With PBE, we obtain for the (11-20) surface of In3Al2P5 [R3m] (8.2 Å film) a surface energy of 0.63 J/m2.

Measurements on Tl (phase not stated) find a mean surface energy of 0.56 J/m² (553 K). Calculations on a (0001)-oriented surface of hexagonal close-packed elemental thallium (5.6 Å film) with r²SCAN (remark: doubtful: it includes the strain energy of another functional's geometry) yield a surface energy of 0.44 J/m2.

Calculations on a (001)-oriented surface of niobium(IV) sulfide [P4₂/mnm] (9.9 Å film) with PBEsol yield a density of states within about 0.2 eV of the Fermi level of 0.422 states/eV per atom.

With PBEsol, we obtain for Nb substituting for Ti in HfTiB4 [P6/mmm] (1 in 4) a substitution energy of 0.78 eV.

Calculations on an Ag-for-Sn substitution (next to 5 S) in Sn₄S₃Se [Imm2] (1 in 12) with rev-vdW-DF2 yield a lattice constant a of 4.099 Å, a lattice constant b of 8.159 Å, a lattice constant c of 11.58 Å, a mean distance from the doped site to its 5 nearest neighbours of 2.787 Å and a change in volume per atom of -2.626 %.

Calculations on an isolated sheet of 1T-hafnium(IV) sulfide (2 layers) with PBEsol yield an electron affinity of 5.28 eV.

With r2SCAN+rVV10, we obtain for W₄SeTe₇ [Pm] a shear modulus (Hill average) of 32.64 GPa, a Young's modulus (Hill average) of 77.41 GPa and a Poisson's ratio (Hill average) of 0.186.

Calculations on InGa3Te2Se2 [P3m1] with PET-OMat-S+D3(BJ) (machine-learned potential) yield a shear modulus (Hill average) of 17.18 GPa, a Young's modulus (Hill average) of 43.03 GPa, an elastic constant C11 of 73.17 GPa, an elastic constant C12 of 22.67 GPa, an elastic constant C13 of 12.07 GPa and an elastic constant C33 of 37.64 GPa.

With PBEsol, we obtain for a (110)-oriented surface of CsCl-type CoFe (7.9 Å film) a work function of 4.99 eV.

Calculations on Sn₃Ge [P4̄m2] with PBE yield a density of 5.362 g/cm³, a mean distance to the nearest neighbour of 2.755 Å, a mean distance from Ge to its 4 nearest neighbours of 2.725 Å and a mean distance from Sn to its 4 nearest neighbours of 2.804 Å.

Calculations on a (010)-oriented surface of In₃PAsSb [Cm] (6.5 Å film) with r²SCAN yield a calculated band gap of 0.68 eV.

With PBEsol+D3(BJ), we obtain for a (112̄0)-oriented surface of zinc silicon nitride [P3m1] (9.1 Å film) (remark: doubtful: it includes the strain energy of another functional's geometry) a surface energy of 1.58 J/m2.

Calculations on the (110) surface of AgNiAl [I4mm] (10.6 Å film) with r²SCAN yield a work function of 4.71 eV.

Experimentally, Al2O3 (phase not stated) has an electron affinity of 1 eV. With HSE06@PBE, we obtain for a (100)-oriented surface of theta-aluminum(III) oxide [C2/m] (22.9 Å film) an electron affinity of 1.99 eV.

With r²SCAN, we obtain for HfCoNiSi₂ [C2/m] a density of states within about 0.4 eV of the Fermi level of 0.590 states/eV per atom.

Calculations on the (100) surface of LiBiSeTe [Pmn21] (8.9 Å film) with PBEsol yield a mean distance to the nearest neighbour of 2.629 Å, a distance between the film's outermost nuclei of 7.304 Å and a shortest distance between two atoms of 2.438 Å.